According to r2SCAN with HSE06 band edges, oxygen at the nitrogen position (O(N)) in strontium tungsten nitride (Sr3WN4) (Pmn21) (site 4b at 0.2 0.69 0.55, in the growth that favours it most) has a ΔEf(q = +1) with the Fermi energy at the VBM of -0.73 eV and a ΔEf(q = -1) with the Fermi energy at the VBM of 4.50 eV. At the r2SCAN+rVV10 level, RbTaOCl4 (C2) shows an atomization energy per atom with SOC of 4.57 eV atom⁻¹. At the r2SCAN with HSE06 band edges level, Mg on Li's site in Li2MgBr4 (Cmmm) (in the growth that favours it most) (remark: further charges may be stable) shows a formation energy with the Fermi level at midgap of -0.62 eV. At the r2SCAN+rVV10 with HSE06 band edges level, interstitial H in Bi3InSn2Se8 (C2/m) (in the growth that favours it most) shows a ΔEf(q = +1) with the Fermi energy at the VBM of 0.76 eV, a ΔEf(q = 0) with the Fermi energy at the VBM of 1.41 eV and a ΔEf(q = -1) with the Fermi energy at the VBM of 2.46 eV. According to PBE0, the calcium-vacancy pair (Ca(Al)–v(Al)) in aluminum nitride (AlN) (remark: the host may rearrange around Ca_Al–v_Al(-1); Ca_Al–v_Al can rearrange into a lower defect) has a (-/2-) CTL above the VBM of 2.89 eV. At the r²SCAN level, migration of the iron interstitial in cadmium telluride (CdTe) (q = +2, unpaired electrons: 4) (remark: The search reached its limit of time before it had tried every likely hop, so a lower path is likelier than usual) shows a migration barrier in all three dimensions of 0.59 eV. At the DD-RSH-CAM level, zirconium at the lanthanum position (Zr(La)) in SrLaAsSe (R3m) shows a (+/0) CTL above the VBM of 1.45 eV and a (+/0) CTL below the CBM of 0.02 eV. At the r2SCAN+rVV10 level, the (201) facet of manganese niobium sulfide (MnNbS5) (P21/m) (a half layer of S termination above 2 S, a half layer of S and S) shows a scalar surface stress ½ Tr f (positive if tensile) of 0.3 N/m.